Relaxed structures from a DFT study of these cases:
- N on Si's site with added H near the interface of SiO2 on Si(001) (model 3)
- N on Si's site near the interface of SiO2 on Si(001) (model 3)

They can include metastable forms and reference structures, such as a clean host or a free molecule. Learned potentials proposed many of the starting structures, and made any amorphous part.

A periodic cell (H6NO69Si132, charge +1), relaxed in r2SCAN:
208
Lattice="10.8886 0 0 0 10.8886 0 0.5359 0.1607 30.0152" pbc="T T T"
O 2.818 8.19 0.171
O 8.322 2.703 0.264
Si 4.42 4.101 0.639
Si 1.666 7.094 0.618
Si 3.937 9.312 0.641
Si 1.297 1.283 0.725
Si 7.255 1.558 0.789
Si 9.438 3.771 0.848
Si 7.463 7.373 0.789
Si 9.154 9.098 0.763
Si 2.833 5.405 1.857
Si 2.836 0.032 1.991
Si 8.329 5.514 1.995
Si 0.103 8.203 1.99
Si 5.585 8.208 1.959
Si 5.687 2.771 2.08
Si 8.309 10.843 2.116
Si 0.048 2.609 2.189
Si 4.234 1.388 3.349
Si 1.496 4.084 3.33
Si 4.227 6.762 3.28
Si 6.989 4.162 3.437
Si 9.722 6.79 3.4
Si 1.463 9.567 3.373
Si 6.847 9.565 3.426
Si 9.637 1.266 3.541
Si 2.862 2.743 4.711
Si 2.862 8.152 4.661
Si 8.284 8.17 4.711
Si 5.541 0.043 4.784
Si 8.306 2.733 4.795
Si 0.174 5.431 4.753
Si 5.557 5.477 4.754
Si 0.151 10.85 4.844
Si 1.512 1.384 6.115
Si 6.923 1.384 6.143
Si 4.202 4.102 6.107
Si 9.701 4.078 6.129
Si 1.524 6.814 6.089
Si 6.933 6.837 6.111
Si 4.185 9.524 6.086
Si 9.632 9.496 6.136
Si 8.305 5.447 7.443
Si 0.163 2.724 7.507
Si 5.567 2.754 7.472
Si 2.851 5.462 7.491
Si 0.133 8.145 7.456
Si 5.567 8.206 7.476
Si 2.849 10.893 7.46
Si 8.291 10.887 7.495
Si 4.209 1.385 8.807
Si 6.949 4.102 8.823
Si 4.217 6.836 8.844
Si 9.666 6.786 8.816
Si 1.475 9.534 8.808
Si 9.662 1.365 8.851
Si 1.508 4.091 8.888
Si 6.918 9.551 8.885
Si 5.548 0.089 10.209
Si 2.92 2.733 10.228
Si 8.292 2.741 10.203
Si 10.979 5.435 10.221
Si 5.604 5.47 10.178
Si 8.296 8.115 10.182
Si 2.834 8.203 10.188
Si 11.026 10.879 10.191
Si 1.526 1.366 11.527
Si 1.489 6.791 11.526
Si 9.632 9.497 11.506
Si 4.19 9.608 11.533
Si 6.902 1.459 11.615
Si 4.322 4.122 11.604
Si 9.604 4.083 11.628
Si 6.949 6.757 11.61
Si 10.932 8.075 12.844
Si 5.584 8.237 12.807
Si 8.22 10.843 12.811
Si 2.885 0.086 12.949
Si 11.059 2.719 12.856
Si 2.906 5.467 12.874
Si 5.735 2.947 13.146
Si 8.15 5.299 13.119
Si 9.539 1.391 14.043
Si 1.443 9.461 14.116
Si 1.558 4.08 14.203
Si 4.341 6.839 14.159
N 6.992 4.166 14.287
Si 6.879 9.535 14.256
Si 4.244 1.496 14.443
Si 9.607 6.768 14.369
Si 8.153 2.87 15.307
Si 5.907 5.509 15.431
Si 10.863 10.795 15.356
Si 2.859 8.168 15.48
Si 11.117 5.413 15.58
Si 8.235 8.208 15.663
Si 5.554 10.893 15.683
Si 2.959 2.996 15.792
O 1.037 0.914 16.1
Si 9.948 3.7 16.633
Si 7.203 1.231 16.839
Si 4.275 4.578 16.795
Si 1.841 6.582 16.852
Si 3.999 9.603 16.9
Si 9.391 9.807 16.872
Si 0.668 2.051 17.2
O 2.145 2.745 17.249
Si 6.914 6.997 17.173
O 8.392 0.18 17.282
O 3.174 5.707 17.29
H 3.076 10.515 17.633
H 9.545 4.083 17.994
O 5.068 4.075 18.115
O 1.097 7.225 18.149
O 6.765 2.044 18.176
O 10 9.043 18.196
Si 5.367 8.44 18.352
O 11.052 1.285 18.52
Si 6.328 3.429 18.892
O 9.57 6.476 18.91
Si 10.638 7.711 18.906
O 7.587 4.452 18.962
Si 8.009 6.026 19.137
O 6.03 9.713 19.19
O 4.77 7.433 19.501
Si 10.866 1.247 20.128
O 5.815 3.112 20.363
O 11.082 8.136 20.395
O 9.289 1.169 20.522
O 4.703 0.75 20.667
O 0.647 2.596 20.67
O 7.737 6.346 20.717
Si 5.666 10.34 20.664
O 0.683 10.778 20.683
O 3.242 2.882 21.011
Si 4.554 7.617 21.111
Si 4.717 2.284 21.208
O 7.038 10.814 21.343
O 1.6 4.925 21.397
Si 10.953 9.434 21.357
O 3.031 7.218 21.454
O 4.895 9.162 21.472
Si 8.586 0.2 21.631
Si 1.778 3.307 21.572
O 9.367 9.673 21.606
O 5.521 6.654 21.962
Si 7.019 6.091 22.167
Si 2.325 6.044 22.316
O 6.98 4.524 22.6
O 5.236 2.456 22.733
O 0.81 9.163 22.752
O 8.737 0.883 23.074
O 1.513 2.788 23.073
O 3.467 5.226 23.118
O 1.332 6.687 23.407
O 7.715 6.931 23.361
Si 6.21 3.459 23.569
H 1.96 3.195 23.823
Si 0.667 8.064 23.932
O 10.014 7.761 24.226
O 7.227 2.541 24.422
Si 8.092 1.177 24.519
O 5.335 4.308 24.634
Si 3.926 5.088 24.652
Si 8.592 7.207 24.697
O 7.171 10.791 24.955
O 2.751 4.187 25.324
O 4.074 6.54 25.33
O 1.362 8.614 25.264
O 9.323 1.42 25.536
O 8.758 5.807 25.513
O 7.952 8.344 25.667
O 5.433 8.811 25.748
Si 6.881 9.532 25.944
H 2.84 10.576 25.871
O 0.766 2.671 26.174
Si 4.538 7.634 26.434
Si 2.142 9.416 26.433
Si 2.044 3.548 26.631
Si 10.161 2.222 26.655
O 9.364 3.6 26.994
Si 8.985 5.182 26.992
O 3.229 8.36 27.055
O 3.132 2.598 27.354
O 5.306 4.134 27.425
O 1.086 9.938 27.55
O 6.94 10.147 27.452
O 1.643 4.761 27.612
O 5.391 6.816 27.555
O 5.396 1.427 27.745
O 10.197 6.018 27.703
O 7.613 5.366 27.822
O 10.354 1.18 27.891
Si 4.588 2.799 28.021
Si 6.031 5.431 28.105
Si 6.162 0.21 28.506
Si 0.587 5.516 28.57
Si 11.034 10.758 28.579
O 9.93 9.74 29.207
O 1.382 6.716 29.309
O 5.096 10.183 29.318
H 7.715 7.287 29.372
O 7.215 0.907 29.511
O 4.445 3.089 29.613
O 10.912 4.446 29.636
O 5.787 5.338 29.716
H 2.367 2.405 29.773
O 0.989 0.333 29.877

A periodic cell (H6NO69Si132, charge +1), relaxed in r2SCAN:
208
Lattice="10.8886 0 0 0 10.8886 0 0.5359 0.1607 30.0152" pbc="T T T"
O 2.816 8.18 0.173
O 8.319 2.694 0.267
Si 4.416 4.096 0.646
Si 1.665 7.085 0.623
Si 3.934 9.305 0.641
Si 1.292 1.273 0.733
Si 7.251 1.548 0.792
Si 9.436 3.761 0.849
Si 7.459 7.365 0.79
Si 9.147 9.093 0.766
Si 2.829 5.396 1.865
Si 2.83 0.018 1.994
Si 8.323 5.503 1.994
Si 0.096 8.191 1.989
Si 5.579 8.197 1.96
Si 5.678 2.752 2.079
Si 8.302 10.834 2.124
Si 0.042 2.6 2.196
Si 1.49 4.072 3.337
Si 4.222 6.75 3.285
Si 4.226 1.37 3.352
Si 6.982 4.141 3.429
Si 9.716 6.777 3.4
Si 1.457 9.551 3.372
Si 6.84 9.551 3.43
Si 9.631 1.258 3.551
Si 2.851 2.724 4.714
Si 5.547 5.445 4.747
Si 2.85 8.135 4.666
Si 8.275 8.151 4.712
Si 8.296 2.726 4.803
Si 0.165 5.417 4.758
Si 0.143 10.83 4.843
Si 5.529 10.912 4.789
Si 1.502 1.362 6.116
Si 6.909 1.371 6.14
Si 4.186 4.082 6.112
Si 9.691 4.073 6.143
Si 1.511 6.798 6.098
Si 6.932 6.789 6.095
Si 4.176 9.497 6.091
Si 9.621 9.482 6.136
Si 5.554 8.132 7.444
Si 0.144 2.697 7.506
Si 5.559 2.741 7.474
Si 2.826 5.433 7.5
Si 8.304 5.444 7.474
Si 11.004 8.13 7.463
Si 2.839 10.873 7.464
Si 8.271 10.872 7.488
Si 4.204 1.366 8.803
Si 6.943 4.082 8.834
Si 1.456 9.515 8.809
Si 6.91 9.468 8.816
Si 9.63 1.356 8.857
Si 1.47 4.063 8.895
Si 4.211 6.787 8.85
Si 9.66 6.799 8.863
Si 5.534 10.844 10.109
Si 2.906 2.722 10.221
Si 8.264 2.72 10.235
Si 5.608 5.435 10.207
Si 8.278 8.147 10.227
Si 2.812 8.16 10.168
Si 10.995 10.868 10.184
Si 10.939 5.4 10.256
Si 6.89 1.255 11.486
Si 1.482 1.359 11.497
Si 1.51 6.735 11.524
Si 4.146 9.578 11.499
Si 4.339 4.042 11.61
Si 6.934 6.773 11.624
Si 9.64 9.531 11.583
Si 9.518 4.106 11.707
Si 11.085 2.776 12.829
Si 10.957 8.043 12.828
Si 5.564 8.265 12.789
Si 2.994 5.473 12.885
Si 2.783 10.905 12.901
Si 8.254 10.926 12.942
Si 5.603 2.507 12.957
Si 8.134 5.462 13.247
Si 1.406 9.423 14.084
Si 9.622 1.637 14.24
Si 1.615 4.106 14.172
Si 4.354 6.903 14.206
Si 6.856 9.538 14.27
Si 4.101 1.328 14.375
Si 9.658 6.826 14.377
N 7.167 4.757 14.649
Si 7.189 2.98 14.712
Si 10.89 10.778 15.354
Si 2.783 8.139 15.478
Si 11.038 5.301 15.552
Si 5.946 5.736 15.564
Si 3.038 2.998 15.731
Si 8.224 8.226 15.668
Si 5.43 10.806 15.675
Si 10.007 3.264 16.145
O 1.159 0.715 16.183
Si 7.05 1.282 16.693
Si 4.308 4.634 16.793
Si 1.767 6.516 16.832
Si 9.327 9.878 16.818
H 8.803 3.363 17.005
Si 3.904 9.548 16.955
O 8.327 0.303 17.082
Si 0.79 1.952 17.174
O 2.231 2.699 17.188
O 3.101 5.662 17.286
Si 6.899 7.135 17.268
H 3.012 10.491 17.681
O 6.743 2.125 18.038
O 1.04 7.283 18.072
O 5.059 4.144 18.15
O 9.928 9.123 18.164
Si 5.366 8.521 18.405
O 11.085 1.348 18.533
Si 6.361 3.48 18.839
O 7.659 4.468 18.86
O 9.573 6.513 18.869
Si 10.598 7.783 18.851
Si 8.02 6.05 19.116
O 5.991 9.83 19.206
O 4.811 7.501 19.566
Si 10.907 1.317 20.143
O 5.919 3.11 20.326
O 11.071 8.21 20.331
O 9.33 1.262 20.542
O 4.678 0.817 20.7
O 0.716 2.66 20.658
O 7.755 6.315 20.707
Si 5.666 10.429 20.693
O 0.701 10.836 20.69
O 3.316 3.024 20.948
Si 4.761 2.367 21.182
Si 4.606 7.687 21.172
Si 10.945 9.483 21.325
O 7.05 10.937 21.325
O 1.631 5.002 21.41
Si 1.848 3.385 21.549
O 3.08 7.295 21.519
O 4.952 9.234 21.529
Si 8.603 0.277 21.624
O 9.359 9.736 21.56
O 5.578 6.719 22.013
Si 7.068 6.12 22.178
Si 2.359 6.104 22.346
O 7.014 4.562 22.632
O 5.251 2.534 22.715
O 0.786 9.181 22.72
O 1.621 2.816 23.038
O 8.76 0.911 23.088
O 3.494 5.266 23.137
O 7.814 6.963 23.34
O 1.358 6.735 23.436
Si 6.229 3.498 23.585
H 2.046 3.224 23.801
Si 0.698 8.123 23.939
O 10.065 7.815 24.313
O 7.225 2.551 24.43
Si 8.092 1.188 24.526
O 5.353 4.337 24.657
Si 3.938 5.104 24.674
Si 8.633 7.232 24.714
O 7.17 10.796 24.947
O 1.443 8.729 25.217
O 2.761 4.186 25.321
O 4.063 6.549 25.366
O 8.777 5.824 25.518
O 9.314 1.422 25.556
O 7.946 8.352 25.67
O 5.429 8.817 25.756
Si 6.878 9.541 25.943
H 2.899 10.648 25.979
O 0.764 2.671 26.166
Si 4.537 7.648 26.459
Si 2.173 9.468 26.457
Si 2.041 3.549 26.624
Si 10.161 2.228 26.664
O 9.369 3.611 26.997
Si 8.985 5.192 26.997
O 3.23 8.38 27.078
O 3.125 2.602 27.356
O 5.292 4.144 27.433
O 6.936 10.16 27.448
O 1.629 4.765 27.597
O 5.388 6.829 27.58
O 1.072 9.943 27.551
O 10.188 6.026 27.725
O 5.389 1.433 27.753
O 7.604 5.368 27.813
O 10.356 1.193 27.905
Si 4.579 2.805 28.027
Si 6.026 5.435 28.115
Si 6.156 0.213 28.509
Si 0.584 5.51 28.575
Si 11.026 10.761 28.586
O 9.919 9.744 29.21
O 1.387 6.704 29.313
O 5.092 10.179 29.318
H 7.711 7.283 29.373
O 7.214 0.9 29.512
O 4.431 3.092 29.618
O 10.915 4.431 29.637
O 5.792 5.33 29.726
H 2.362 2.393 29.78
O 0.982 0.324 29.887

A periodic cell (H6NO69Si132, net moment 1 μB), relaxed in r2SCAN:
208
Lattice="10.8886 0 0 0 10.8886 0 0.5359 0.1607 30.0152" pbc="T T T"
O 2.837 8.179 0.161
O 8.339 2.694 0.255
Si 4.438 4.098 0.642
Si 1.685 7.087 0.62
Si 3.954 9.303 0.638
Si 1.316 1.272 0.717
Si 7.271 1.551 0.787
Si 9.458 3.76 0.842
Si 7.485 7.367 0.777
Si 9.171 9.093 0.759
Si 2.852 5.397 1.857
Si 5.606 8.197 1.948
Si 2.854 0.022 1.982
Si 8.354 5.508 1.978
Si 0.121 8.196 1.983
Si 5.706 2.76 2.074
Si 8.326 10.836 2.112
Si 0.07 2.599 2.18
Si 4.253 1.372 3.342
Si 1.518 4.069 3.326
Si 4.254 6.75 3.273
Si 7.019 4.152 3.415
Si 9.743 6.778 3.389
Si 1.486 9.555 3.363
Si 6.866 9.551 3.419
Si 9.661 1.257 3.533
Si 2.886 8.14 4.649
Si 2.882 2.725 4.704
Si 0.195 5.418 4.745
Si 5.59 5.455 4.735
Si 8.305 8.154 4.702
Si 5.559 0.026 4.778
Si 8.334 2.732 4.781
Si 0.175 10.836 4.83
Si 1.533 1.363 6.108
Si 6.947 1.381 6.114
Si 4.239 4.079 6.086
Si 9.726 4.069 6.129
Si 1.552 6.799 6.074
Si 6.961 6.806 6.097
Si 4.206 9.501 6.083
Si 9.655 9.485 6.117
Si 0.158 8.134 7.435
Si 0.186 2.704 7.499
Si 5.597 2.733 7.461
Si 2.893 5.443 7.458
Si 8.334 5.437 7.453
Si 5.589 8.16 7.456
Si 2.869 10.874 7.457
Si 8.311 10.889 7.458
Si 4.248 1.351 8.797
Si 9.666 1.354 8.84
Si 1.573 4.062 8.845
Si 6.971 4.08 8.82
Si 4.243 6.794 8.844
Si 9.706 6.791 8.815
Si 1.488 9.512 8.802
Si 6.941 9.531 8.814
Si 8.331 8.172 10.143
Si 2.977 2.719 10.212
Si 8.294 2.713 10.21
Si 5.629 5.43 10.196
Si 11.061 5.413 10.16
Si 2.85 8.17 10.175
Si 5.571 10.888 10.169
Si 11.03 10.868 10.175
Si 1.557 1.34 11.474
Si 9.68 4.094 11.538
Si 1.534 6.752 11.527
Si 6.988 6.814 11.524
Si 9.65 9.521 11.544
Si 4.192 9.557 11.536
Si 6.894 1.346 11.565
Si 4.379 4.043 11.641
Si 0.233 2.727 12.783
Si 10.965 8.06 12.826
Si 5.593 8.188 12.815
Si 2.98 5.441 12.885
Si 8.343 5.476 12.896
Si 2.828 10.904 12.927
Si 8.247 10.884 12.893
Si 5.684 2.652 13.134
Si 9.634 1.484 14.073
Si 1.438 9.41 14.103
Si 1.569 4.095 14.179
Si 4.423 6.755 14.23
Si 9.624 6.813 14.335
Si 6.836 9.531 14.258
Si 4.103 1.373 14.404
N 8.86 2.818 14.971
Si 7.096 3.148 15.09
Si 10.872 10.767 15.349
Si 11.031 5.358 15.549
Si 2.836 8.063 15.45
Si 8.183 8.202 15.648
Si 5.945 5.476 15.679
Si 5.405 10.796 15.678
Si 2.965 3.012 15.772
O 1.086 0.744 16.217
Si 9.87 3.46 16.28
Si 6.951 1.283 16.788
Si 1.723 6.545 16.832
Si 9.268 9.881 16.805
Si 4.192 4.633 16.909
Si 3.896 9.503 16.93
O 8.274 0.311 17.083
Si 0.651 2.002 17.146
O 2.095 2.749 17.2
Si 6.873 7.066 17.243
H 8.955 3.715 17.412
O 2.987 5.655 17.409
H 2.968 10.427 17.636
O 0.962 7.353 18.031
O 6.66 2.035 18.207
O 9.812 9.122 18.186
O 4.919 4.054 18.253
Si 5.343 8.474 18.393
O 10.98 1.399 18.53
Si 10.517 7.786 18.836
Si 6.254 3.434 18.921
O 7.521 4.461 18.946
O 9.526 6.483 18.88
Si 7.962 6.035 19.128
O 5.955 9.783 19.223
O 4.795 7.453 19.564
Si 10.827 1.308 20.127
O 11.001 8.194 20.324
O 5.832 3.104 20.428
O 9.254 1.232 20.543
O 0.628 2.631 20.707
O 7.732 6.326 20.729
Si 5.627 10.381 20.706
O 0.636 10.823 20.655
O 4.641 0.772 20.754
O 3.233 2.935 21.053
Si 4.573 7.64 21.162
Si 4.699 2.315 21.26
Si 10.904 9.47 21.309
O 1.584 4.964 21.42
O 7.003 10.877 21.366
O 3.044 7.249 21.497
O 4.908 9.184 21.537
Si 8.554 0.253 21.639
Si 1.761 3.345 21.597
O 9.329 9.723 21.609
O 5.535 6.676 22.024
Si 7.035 6.097 22.183
Si 2.322 6.072 22.336
O 6.992 4.535 22.64
O 0.785 9.17 22.689
O 5.207 2.492 22.792
O 8.72 0.925 23.088
O 1.491 2.834 23.103
O 3.459 5.241 23.135
O 1.33 6.719 23.428
O 7.768 6.941 23.357
Si 6.206 3.484 23.606
H 1.967 3.23 23.841
Si 0.678 8.117 23.91
O 10.038 7.827 24.274
Si 8.08 1.194 24.537
O 7.208 2.557 24.469
O 5.344 4.356 24.665
Si 3.922 5.107 24.666
Si 8.62 7.228 24.702
O 7.168 10.796 24.96
O 1.419 8.716 25.198
O 2.758 4.184 25.33
O 4.045 6.559 25.346
O 8.8 5.826 25.511
O 9.315 1.426 25.555
O 7.942 8.344 25.673
O 5.427 8.82 25.758
Si 6.879 9.536 25.947
H 2.889 10.635 25.927
O 0.769 2.67 26.183
Si 4.526 7.648 26.445
Si 2.16 9.465 26.423
Si 2.048 3.547 26.634
Si 10.16 2.231 26.666
O 9.37 3.615 26.997
Si 8.995 5.198 26.991
O 3.217 8.384 27.057
O 3.137 2.6 27.359
O 5.308 4.138 27.426
O 1.07 9.958 27.518
O 6.948 10.15 27.453
O 1.647 4.771 27.6
O 5.374 6.821 27.563
O 5.402 1.429 27.743
O 10.2 6.027 27.721
O 7.608 5.385 27.794
O 10.35 1.194 27.906
Si 4.595 2.8 28.024
Si 6.031 5.437 28.102
Si 6.17 0.212 28.507
Si 0.597 5.515 28.574
Si 11.036 10.764 28.574
O 9.939 9.739 29.199
O 1.397 6.71 29.31
O 5.103 10.181 29.31
H 7.74 7.287 29.358
O 7.227 0.907 29.504
O 4.457 3.089 29.614
O 10.933 4.426 29.623
O 5.805 5.334 29.713
H 2.383 2.39 29.76
O 1.009 0.324 29.864

A periodic cell (H6NO69Si132, charge -1), relaxed in r2SCAN:
208
Lattice="10.8886 0 0 0 10.8886 0 0.5359 0.1607 30.0152" pbc="T T T"
O 2.819 8.18 0.172
O 8.319 2.697 0.265
Si 1.669 7.086 0.638
Si 1.298 1.272 0.743
Si 4.419 4.104 0.651
Si 3.933 9.305 0.658
Si 7.247 1.558 0.801
Si 7.466 7.369 0.796
Si 9.154 9.101 0.769
Si 9.442 3.759 0.857
Si 2.833 5.396 1.876
Si 2.83 0.017 2.01
Si 8.335 5.505 1.999
Si 0.101 8.196 1.998
Si 5.583 8.196 1.97
Si 5.679 2.764 2.089
Si 8.298 10.835 2.125
Si 10.925 2.588 2.206
Si 1.493 4.065 3.344
Si 4.229 6.748 3.3
Si 4.23 1.374 3.365
Si 6.993 4.148 3.439
Si 9.723 6.779 3.41
Si 1.46 9.55 3.391
Si 6.844 9.55 3.442
Si 9.622 1.249 3.561
Si 2.856 2.725 4.73
Si 2.857 8.134 4.682
Si 8.283 8.151 4.727
Si 8.288 2.715 4.816
Si 0.171 5.415 4.768
Si 5.563 5.45 4.763
Si 5.535 10.912 4.802
Si 0.141 10.831 4.858
Si 1.5 1.364 6.131
Si 4.211 4.075 6.121
Si 9.692 4.059 6.139
Si 1.524 6.792 6.115
Si 6.936 6.805 6.123
Si 4.181 9.501 6.108
Si 6.904 1.366 6.172
Si 9.629 9.477 6.156
Si 0.15 2.708 7.52
Si 5.54 2.719 7.52
Si 2.87 5.437 7.501
Si 8.3 5.415 7.467
Si 11.013 8.122 7.484
Si 5.567 8.164 7.484
Si 2.836 10.872 7.477
Si 8.282 10.868 7.511
Si 9.67 6.747 8.841
Si 1.468 9.518 8.833
Si 4.166 1.346 8.864
Si 9.639 1.36 8.87
Si 1.531 4.059 8.88
Si 6.941 4.069 8.852
Si 4.232 6.799 8.876
Si 6.915 9.506 8.88
Si 5.599 5.416 10.23
Si 11.035 5.399 10.212
Si 8.282 8.076 10.193
Si 2.841 8.182 10.201
Si 5.54 10.903 10.207
Si 11.009 10.88 10.203
Si 2.863 2.707 10.296
Si 8.268 2.712 10.251
Si 1.517 6.773 11.547
Si 9.63 9.478 11.488
Si 1.431 1.351 11.629
Si 6.826 1.392 11.61
Si 4.322 4.037 11.649
Si 9.665 4.076 11.596
Si 6.976 6.708 11.636
Si 4.179 9.565 11.576
Si 5.56 8.143 12.842
Si 10.987 8.129 12.835
Si 8.168 10.776 12.774
Si 2.935 5.438 12.898
Si 10.914 2.679 13.01
Si 2.853 10.952 12.989
Si 8.347 5.338 13.082
Si 5.706 2.815 13.189
Si 9.324 1.26 14.2
Si 1.526 4.107 14.203
Si 1.464 9.457 14.16
Si 6.835 9.493 14.242
Si 4.364 6.764 14.269
Si 9.693 6.852 14.309
Si 4.146 1.474 14.436
Si 7.549 3.795 14.774
N 8.024 2.007 15.168
Si 10.848 10.764 15.388
Si 2.893 8.163 15.514
Si 11.149 5.51 15.563
Si 8.239 8.196 15.631
Si 5.529 10.909 15.643
Si 5.939 5.546 15.692
Si 2.908 3.059 15.816
O 0.897 1.027 16.084
Si 9.713 3.905 16.372
Si 7.321 1.212 16.56
Si 4.226 4.637 16.918
Si 1.833 6.616 16.889
Si 4.019 9.64 16.911
Si 9.374 9.778 16.871
Si 0.443 2.243 17.076
O 1.948 2.889 17.2
O 8.356 0.139 17.259
Si 6.916 7.108 17.258
O 3.079 5.703 17.455
H 3.063 10.555 17.602
O 6.945 2.332 17.696
H 9.306 4.257 17.745
O 1.066 7.304 18.159
O 9.897 9.034 18.249
O 4.969 4.038 18.253
O 10.837 1.502 18.444
Si 5.401 8.535 18.391
Si 6.369 3.41 18.757
Si 10.598 7.72 18.917
O 9.582 6.451 18.966
O 7.516 4.518 19.065
Si 7.995 6.078 19.157
O 6.009 9.804 19.285
O 4.796 7.505 19.537
Si 10.803 1.347 20.04
O 5.975 2.734 20.165
O 11.046 8.16 20.412
O 0.597 10.83 20.532
O 9.256 1.303 20.569
O 0.711 2.611 20.623
O 4.558 0.675 20.828
O 3.342 3.002 20.845
O 7.76 6.443 20.752
Si 5.639 10.36 20.765
Si 4.751 2.263 21.104
Si 4.584 7.623 21.136
Si 10.896 9.512 21.277
O 1.615 4.954 21.359
O 6.988 10.944 21.423
Si 1.871 3.337 21.462
O 3.043 7.266 21.463
O 9.312 9.753 21.539
Si 8.557 0.292 21.632
O 4.985 9.128 21.599
O 5.502 6.594 21.977
Si 7.034 6.123 22.164
Si 2.292 6.094 22.281
O 5.237 2.564 22.627
O 7.046 4.545 22.578
O 0.747 9.286 22.699
O 1.7 2.762 22.966
O 8.765 0.895 23.112
O 3.398 5.279 23.135
O 1.257 6.769 23.318
O 7.683 6.96 23.397
Si 6.213 3.501 23.51
H 2.133 3.191 23.709
Si 0.632 8.16 23.854
O 9.987 7.866 24.212
O 7.178 2.547 24.391
Si 8.064 1.2 24.521
O 5.336 4.358 24.576
Si 3.917 5.115 24.638
Si 8.592 7.258 24.7
O 7.145 10.812 24.965
O 1.374 8.682 25.18
O 2.773 4.185 25.328
O 4.062 6.556 25.338
O 8.816 5.864 25.518
O 9.268 1.461 25.57
O 7.936 8.369 25.693
O 5.414 8.829 25.767
H 2.839 10.619 25.881
Si 6.862 9.555 25.956
O 0.748 2.683 26.158
Si 4.51 7.653 26.441
Si 2.117 9.45 26.394
Si 2.028 3.56 26.617
Si 10.143 2.252 26.665
O 9.367 3.644 27.003
Si 8.982 5.225 26.998
O 3.186 8.381 27.03
O 3.1 2.614 27.369
O 5.279 4.146 27.415
O 1.036 9.954 27.495
O 6.921 10.168 27.462
O 1.603 4.783 27.576
O 5.343 6.832 27.575
O 5.365 1.435 27.749
O 7.578 5.398 27.773
O 10.17 6.048 27.76
O 10.345 1.208 27.898
Si 4.564 2.812 28.025
Si 6.004 5.443 28.1
Si 6.14 0.225 28.52
Si 0.577 5.515 28.587
Si 11.028 10.774 28.567
O 9.931 9.76 29.211
O 1.393 6.7 29.322
O 5.082 10.189 29.329
H 7.716 7.286 29.378
O 7.199 0.928 29.509
O 4.436 3.103 29.613
O 10.922 4.419 29.634
O 5.789 5.332 29.71
O 1.029 0.338 29.834
H 2.379 2.419 29.823
